Calculated properties

Task: estimate the PBE0@PBE result for Mg<sub>3</sub>Hf<sub>2</sub>O<sub>7</sub> (magnesium hafnium oxide) [Cmc2<sub>1</sub>] (biaxial ε<sub>∥</sub> = +3%, (001) plane).
Answer: theoretical minimum direct band gap 6.289 eV